Within BLYP, HfGeSi₂O₈ (I4̄m2) (-0.8% (001) biaxial strain) is found to have a calculated smallest valence-to-conduction band gap at the same k-point of 1.090 eV.
Within DFT-PBE, the Ca-Zr-Bi compound CaZrBi₂ (R3̄m) is found to have a lattice parameter a of 4.302 angstrom, a lattice parameter c of 22.65 angstrom, a mass density of 7.537 g cm⁻³ and a mean NN distance of 3.075 angstrom.
hafnium tantalum carbide (Hf₂Ta₃C₅) (R3̄m) (+2% biaxial strain in (0001), no Poisson relaxation) was studied in SevenNet-l3i5 (machine-learned potential), where its strain energy Es equals 18.68 meV/atom and its half-trace of the in-plane stress tensor (compression negative) equals 12.26 GPa.
zinc bismuth vanadium oxide (Zn₄BiVO₈) (C2/m) was studied in PBE+U, where its magnetic moment equals 0.03 μB/atom.
Within DFT-PBE, the Hf-Ni-Al compound Hf₂Ni₂Al (P4/mbm) is found to have an average volume per atom of 16.1 Å3/atom.
Within DFT-PBEsol, the Pt-Ag compound PtAg (P6₃/mmc) (cell parameters taken from CoAg) is found to have a mean NN distance of 2.667 angstrom and an average nearest-neighbor distance at the 12-coordinate Pt site of 2.689 angstrom.
Within MACE-MPA-0 (machine-learned potential), the Nb-Fe-Pt compound Nb₂FePt₃ (R3̄m) (remark: not the ground state) is found to have a frequency of the lowest Γ-point optical mode (negative values denote imaginary frequencies) of -51.48 cm⁻¹.
Within rev-vdW-DF2, Sr₃Co₂Se₅Cl₂ (I4/mmm) is found to have a heat of formation of -1.29 eV per atom.